Computed values

| crystal | space group | case | functional | computed band gap [eV] |
|---|---|---|---|---|
| HfIn2(010) surface | Cmmm | slab thickness = 6.7 Å | HSE06 hybrid DFT | 0.00 |
| BaO3 | Aea2 | - | HSEsol+SOC | 4.18 |
| Sr3Ti2O6(101) surface | I4/mmm | slab thickness = 11.5 Å | HSE06 hybrid DFT | 0.00 |
| Ti3VC3(001) surface | Cmcm | slab thickness = 10.8 Å | DFT-LDA | 0.00 |